Q: What does rev-vdW-DF2 give for LiNbOsSn (F-43m) (remark: doubtful: the gap is so narrow that the bands may be inverted)?
A: The me* is 0.34 m0.

Q: What does MS1 give for the (11-20) facet of Pb2CdSTe2 (P-3m1) (13.0 Å thin film) (remark: doubtful: the cells may differ in a second way, such as a distortion that only some of them made, so their differences needn't come from the stated change)?
A: The ionization energy is 4.85 eV.

Task: estimate the DFT-PBEsol result for Ti2RuAu (P4/mmm).
Answer: bulk modulus K 188 GPa

Q: What does r²SCAN+D3(BJ) give for the (100) surface of BaMgAl2Si (Imm2) (9.0 Å film)?
A: The electronic DOS in a window of about ±0.2 eV centered on the Fermi energy is 0.302 states/eV per atom.

Q: What does DFT-PBEsol give for the (100) surface of Nb2Te3 (C2/m) (6.2 Å film)?
A: The specific surface energy is 0.16 J/m2.

Q: What does PET-OMat-S (machine-learned potential) give for AuAg2In (I-4m2)?
A: The G_Hill is 13.79 GPa, the Hill-averaged Young's modulus is 39.27 GPa, the stiffness matrix element C11 is 92.87 GPa, the stiffness matrix element C12 is 79.54 GPa, the stiffness matrix element C13 is 84.18 GPa and the stiffness matrix element C33 is 92.41 GPa.

Task: estimate the DFT-PBEsol result for Ga substituting for In in Pd2InSb (P-6m2) (1 in 8).
Answer: energy of substitution 0.00 eV

Q: What does optPBE-vdW give for MgLa2SiO6 (I4/m) (remark: doubtful: it includes the strain energy of another functional's geometry)?
A: The formation energy per atom is -3.40 eV atom⁻¹.

Task: estimate the DFT (r2SCAN) result for the (100) facet of PbBiO2F (P21/m) (12.3 Å thin film).
Answer: computed E_gap 3.13 eV

Q: What does revTPSS give for a neutral silicon interstitial in ordered Ge0.125Si0.875 (Pmn21) (32-atom host supercell, Si-rich regime) (remark: doubtful: it includes the strain energy of another functional's geometry)?
A: The E_form is 3.17 eV.

Q: What does hybrid DFT (HSE06) give for the (010) facet of BaZnO2 (Pna21) (3.7 Å thin film)?
A: The specific surface energy is 0.40 J/m2.

Q: What does hybrid DFT (HSE06) give for the (10-10) facet of CsCaI3 (R-3c) (5.0 Å thin film)?
A: The computed Eg^dir is 5.033 eV.

Q: What does vdW-DF2 give for a neutral Ga vacancy (site 1 of 4) in Ga4TeSe3 (P21/m) (32-atom cell)?
A: The computed widest DOS gap near the Fermi level EF is 0.588 eV and the computed highest occupied to lowest unoccupied eigenvalue gap is 0.000 eV.

Q: What does hybrid DFT (HSE06) give for B20-type MnGe?
A: The total magnetic moment per atom is 1.35 μB per atom.
As measured, MnGe (P213) has a saturation moment per atom of 0.95 μB (B20, in a saturating field, 5 K, approximate; field-induced technical saturation above about 13 T, helimagnet, magnetization curves).

Task: estimate the DFT (r2SCAN) result for Sn substituting for Al (4-fold site) in Sr3Pd2Al9 (Immm) (5.56% Sn).
Answer: electronic DOS in a window of about ±0.4 eV centered on the Fermi energy 0.370 states/eV per atom

Task: estimate the PBEsol+DMFT result for Nb2GaC MAX phase.
Answer: largest lasting magnetic moment of any d shell in the paramagnetic regime 0.032 μB and max. instantaneous d moment 1.695 μB